Computed values

* Ni5S8 (space group F-43m): GGA-PBE D_calc 4.32 g/cm^3, energy relative to the most stable decomposition products 40 meV atom⁻¹, cohesive energy 4.02 eV atom⁻¹, electronic density of states at the Fermi level N(E_F) 0.48 per eV per atom
* GeO2 with 45% SnO2, doped with 10^15.9 cm⁻³ Ga and 10^16 cm⁻³ Si, grown at 900 °C with anion share 1: VASP (PBEsol) electronic chemical potential μ_e at T = 300 K 0.224 eV, acceptor energy level 0.128 eV, decimal logarithm of the solubility in atoms per cubic centimetre 20.16, supersaturation Δμ -0.525 eV
* ThBi2 (space group P4/nmm): r²SCAN+rVV10 E_f -0.7 eV atom⁻¹
* ThCo2GeSi (space group I4mm): r²SCAN net magnetization 0.3 μ_B/atom